First-principles data

## monoclinic hafnium oxide, complex of hafnium-site magnesium and hafnium-site titanium
DFT-HSE06 results
binding energy (positive if they attract) (Fermi level at mid-gap): 0.26 eV
binding energy (positive if they attract) (between neutral defects): 0.38 eV

## YPt2In(0001) surface [P63/mmc], terminated by half a plane of In over Pt
DFT-r2SCAN results
tensile surface stress averaged over directions: 1.0 N/m